Computed values

AlC2GeNb4(11-20) in P-6m2, 6.3 Å film by DFT (PBEsol) -> E_vac − E_F 3.8 eV